Calculated properties

Formula	System	Method	Magnetization integrated over the atomic spheres of the MoF at 109.09 fs [μB]	Magnetization integrated over the atomic spheres of the MoF at 132.84 fs [μB]	Magnetization integrated over the atomic spheres of the MoF at 158.99 fs [μB]	Magnetization integrated over the atomic spheres of the MoF at 191.4 fs [μB]	Magnetization integrated over the atomic spheres of the MoF at 230.63 fs [μB]	Magnetization integrated over the atomic spheres of the MoF at 282.94 fs [μB]
ML MoS₂:F (F in place of S, 1.4 per nm²)	recoil ejection of MoF from the surface, 15.72 eV outward normal kick, whole MoF moiety with shared ligands, anchored by 5 Mo-S and 2 F-Mo bonds, Mo 1.58 Å below the highest atom, 1.40 nm² cell, 0 K, 1 trajectory	r2SCAN molecular dynamics	2.63	3.42	3.62	3.90	3.90	3.93